DFT results

- amorphous La2O3 on amorphous HfO2, O atom (bonded to 4 La at 2.27 to 2.55 Å; 4.4 Å from the defect's centre; 5.0 Å into the amorphous La2O3 from the interface) at an O vacancy (charge 0; 3.5 Å into the amorphous La2O3 from the interface) in a stack: r2SCAN ΔSCF on HSE06 geometries (remark: atoms' shifts narrowly missed their lab check; one small model of the interface; includes a wider rearrangement of the stack; atoms move off their sites; the atoms were relaxed in a higher electronic state) core-level shift (CLS) of O 1s from its mean binding energy inside the pristine (defect-free) amorphous La₂O₃ -0.31 eV
- amorphous 1:3:6 indium-gallium-zinc oxide, Zn atom (bonded to 4 O; 3.33 Å from the defect) at an O vacancy holding two H (charge 0; as two H on metals; the missing O was bonded to 1 Ga and 3 Zn; nearest metals Ga at 1.6 Å, Zn at 2.1 Å, Zn at 2.2 Å, Zn at 2.7 Å and Zn at 3.4 Å): r²SCAN (remark: not checked against measurements; a learned potential made the glass; with the core hole its sign may differ) initial-state Zn 1s core-level shift (CLS) from the mean Zn binding energy in the defect-free film -0.30 eV, initial-state contribution to the Zn 1s binding energy shift, referenced to the same atom with no defect present -0.07 eV
- SiH(CH₃)₃* → SiH(CH₃)₂* + CH₃* on Mo(110) precovered with 5.3 I atoms/nm², slab area 1.12 × 10⁻¹⁴ cm² per cell: harmonic transition-state theory on rev-vdW-DF2 (remark: this method missed its lab check on clean surfaces' barriers; the barrier may be too high, as the path starts above the reactants' lowest state; the layer rearranges into a higher form than its reference, and a lower one may exist; only an estimate, as no saddle converged; may be too fast, as any rise to the separated fragments isn't counted) base-10 logarithm of the forward reaction rate constant in s⁻¹ at 200 °C -1.7, base-10 logarithm of the forward reaction rate constant in s⁻¹ at 300 °C 0.3, base-10 logarithm of the forward reaction rate constant in s⁻¹ at 400 °C 1.6, log10 of the unblocked reaction probability per gas-surface encounter at 300 °C (no blocking by the layer) -13.0
- reaction Si2H6* → 2 SiH3* on Ni/Si-terminated NiSi(111) precovered with 1.3 iPr-amd per nm², 1.54 nm² cell, iPr-amd: N,N'-diisopropylacetamidinate: optB88-vdW//rev-vdW-DF2 (remark: the same calculation in rev-vdW-DF2 missed its lab check on clean surfaces' barriers; an adsorbed state may be short-lived) forward activation barrier from the adsorbed reactant 0.86 eV
- bare GaAs (110) slab subjected to +1.5% in-plane strain, reaction Ga(CH3)3(g) → Ga(CH3)2* + CH3* (dissociative adsorption; Ga(CH3)2 goes to the As atom and CH3 to the Ga atom) at two bonded surface atoms (bare Ga and bare As), slab model with a 1.39 nm² lateral cell: HSE06-D3(BJ)//r2SCAN+rVV10 (remark: not checked against measurements) energy of adsorption before reaction, with negative values for bound states -1.14 eV, energy of reaction, from isolated reactants to product -1.66 eV
- (110) facet of CuCl, reaction Cu(hfac)* → Cu vacancy + Cu(hfac)(g) at a top Cu atom (originally bonded to 3 Cl), periodic surface cell, 1.60 nm² in area: rev-vdW-DF2//r2SCAN+rVV10 (remark: not checked against measurements; the whole slab distorted, so it may not be the real surface) etch product desorption energy 1.93 eV
- cubic C (No. 227), rhenium at a substitutional site (Re_C), 1 × 10^20 defects per cm^3, each with charge +1 and 2 unpaired electrons, no phonon scattering by free carriers: PBEsol (partly with r2SCAN force constants) + T-matrix and Boltzmann transport (remark: the same calculation in r2SCAN missed its lab check on dopants that give free carriers; leaves out scattering by the defect's spin or reorientation; from a small supercell, whose images affect the defect strongly) 200 K lattice thermal conductivity 441 W m⁻¹ K⁻¹, 400 K lattice thermal conductivity 400 W m⁻¹ K⁻¹, 600 K lattice thermal conductivity 372 W m⁻¹ K⁻¹
- free-standing (001) slab of tetragonal (P42/nmc) HfO₂ with 6 cation layers, hkl in the 3.6 × 3.6 × 5.2 Å cell setting, 2 HF/25 Å² adsorbed on each face: PBEsol on r2SCAN+rVV10 geometries (remark: not checked against measurements; the bare film is only metastable; it may have no barrier to the lower form; only metastable) integral adsorption energy per HF, starting from the uncovered film (negative for exothermic uptake) -1.576 eV
- an adlayer of SiCl on Si/Ti-terminated Ti5Si3(0001), 1.44 nm² cell: rev-vdW-DF2 (remark: at best metastable in rev-vdW-DF2) electron work function at a surface coverage of 6.9 nm⁻² 5.46 eV, layer-averaged Bader charge of the adsorbates at a surface density of 6.9 nm⁻² -0.36 e, electron work function at a surface coverage of 9.0 nm⁻² 5.52 eV, layer-averaged Bader charge of the adsorbates at a surface density of 9.0 nm⁻² -0.28 e
- amorphous In-Zn oxide (In:Zn = 1:3), O atom (bonded to 1 In and 3 Zn; 3.08 Å from the defect) at an O vacancy with one H 2.5 Å away (charge -1; as H on metal; the missing O was bonded to 1 In and 3 Zn; the metals nearest to the vacant site are Zn at 1.5 Å, Zn at 1.7 Å, In at 2.1 Å, Zn at 2.1 Å and Zn at 3.1 Å): r²SCAN (remark: not checked against measurements; a learned potential made the glass; it may ionize in a larger cell; metals trap two of the electrons, and in HSE06 such forms are almost never as stable as charge +1; without the cell's charged background, about 0.2 eV higher per unit of positive charge; with the core hole its sign may differ) initial-state O 1s core-level shift (CLS) from the mean O binding energy in the defect-free film 0.18 eV, initial-state contribution to the O 1s binding energy shift, referenced to the same atom with no defect present 0.02 eV
- SH/H-terminated Ge(100)-(2×1) (one of each per dimer, all SH on the same side of the dimer row), C atom (in C2H6In; bonded to 3 H and In; one of 2 alike) of the adsorbed product of the step S-H* + InMe3 → S-InMe2* + CH4, adsorbed at a surface density of 0.78 × 10¹⁴ per cm²: r2SCAN on r2SCAN+rVV10 geometries (remark: the product may have lower forms) atoms-in-molecules (AIM) charge on C in the ground state -0.33 e, final-state partial charge on C from Bader analysis, including the charge of the core hole -1.17 e, increase in the adsorbate's Bader electron population with the core hole (an overestimate of the charge transfer) 0.21, range of initial-state C 1s core-level shifts among like atoms (max − min) 0.11 eV
- amorphous 2:1:2 indium-gallium-zinc oxide, O atom (neighbours Ga at 1.84 Å (which has 4 O), Zn at 1.87 Å (3 O), Zn at 1.91 Å (4 O); 3.33 Å from the defect) at an O vacancy (charge 0; the missing O was bonded to 2 In and 1 Zn; nearest metals In at 1.9 Å, Zn at 2.3 Å, Zn at 2.6 Å, In at 2.7 Å and Zn at 3.2 Å), broadening = 1 eV, energy calibrated to expt. ZnO peak: r2SCAN with a full core hole (remark: not checked against measurements; a learned potential made the glass; it may ionize in a larger cell) cross section at the 1st of 5 maxima in the O K-edge NEXAFS spectrum 0.84 Mb, peak absorption cross section at the oxygen K edge (2nd peak out of 5) 0.80 Mb, oxygen K-edge X-ray absorption cross section at peak 3 of 5 0.87 Mb, absolute height of the 4th of 5 oxygen K-edge XAS peaks 0.63 Mb, absolute height of the 5th of 5 oxygen K-edge XAS peaks 0.46 Mb
- SiHCl₃* on Si-terminated PtSi(011) (b < a < c) at a preadsorbed F coverage of 5.1 nm⁻², slab area 1.58 × 10⁻¹⁴ cm² per cell: r2SCAN+rVV10//rev-vdW-DF2 (remark: the same calculation in rev-vdW-DF2 missed its lab check on clean surfaces) adsorption energy (negative values indicate binding) -0.43 eV, change in adsorption energy relative to the clean surface (positive = weaker binding) -0.01 eV
- amorphous In-Ga-Zn oxide (In:Ga:Zn = 2:3:1), Ga atom (bonded to 4 O; 3.72 Å from the defect) at an O vacancy holding one H (charge +1; as H on metal; the missing O was bonded to 2 Ga and 1 Zn; nearest metals Ga at 1.7 Å, Zn at 2.2 Å, Ga at 2.2 Å, Zn at 2.8 Å and Ga at 3.2 Å): r²SCAN (remark: not checked against measurements; a learned potential made the glass; includes a lasting rearrangement of the glass; without the cell's charged background, about 0.2 eV higher per unit of positive charge; with the core hole its sign may differ) initial-state Ga 1s core-level shift (CLS) from the mean Ga binding energy in the defect-free film 0.14 eV, initial-state contribution to the Ga 1s binding energy shift, referenced to the same atom with no defect present 0.18 eV
- cubic Y₂O₃ (No. 206), hafnium-for-yttrium substitution (Hf_Y), Y site type: 6 × O at mean 2.28 Å, spin polarization 1 μB at q = 0 and 0 μB at q = -1, metastable minimum used for q = 0: HSE06 (remark: a lower electronic state was found; such values missed their lab check) lattice relaxation energy in charge state 0, starting from the relaxed structure of charge state -1 1.26 eV, Huang–Rhys factor on the q = 0 potential energy surface, starting from the q = -1 structure 43, effective vibrational quantum ħΩ at charge 0 along the generalized coordinate Q between charge states 0 and -1 25 meV, lattice relaxation energy in charge state -1, starting from the relaxed structure of charge state 0 0.94 eV, Huang–Rhys factor on the q = -1 potential energy surface, starting from the q = 0 structure 38, effective vibrational quantum ħΩ at charge -1 along the generalized coordinate Q between charge states 0 and -1 19 meV
- amorphous Ga-Zn-O with Ga:Zn = 5:1, O atom (bonded to 2 Ga and 1 Zn; 3.23 Å from the defect) at an O vacancy (charge +2; the missing O was bonded to 3 Ga; nearest metals Ga at 1.9 Å, Ga at 2.8 Å, Ga at 2.9 Å, Ga at 3.1 Å and Ga at 3.6 Å): r²SCAN (remark: not checked against measurements; a learned potential made the glass; includes a lasting rearrangement of the glass; without the cell's charged background, about 0.2 eV higher per unit of positive charge; with the core hole its sign may differ) initial-state O 1s core-level shift (CLS) from the mean O binding energy in the defect-free film 0.13 eV, initial-state contribution to the O 1s binding energy shift, referenced to the same atom with no defect present -0.17 eV